Compound, System, Theory, Remark, Energy relative to the polar form [meV per 5-atom cell]
"α-In2Se3-type Ga2SeTe2 QL, atomic order Te-Ga-Se-Ga-Te (bottom first)", "in a form with both metals fourfold, on the polar form's lattice", r2SCAN+rVV10, "not checked against measurements; the gap closes away from the polar form, so it's sensitive to the k-mesh; the polar form has no barrier to reversal", -104.70
"α-In2Se3-type monolayer Al2SeTe2 (Se-Al-Te-Al-Te, bottom to top)", "the polar form is the one with its fourfold metal below, in a form with sixfold metals and the middle anion off-centre, on the polar form's lattice", GGA-PBEsol, "not checked against measurements; rough, as the gap is nearly or fully closed; the gap closes away from the polar form, so it's sensitive to the k-mesh", -3.82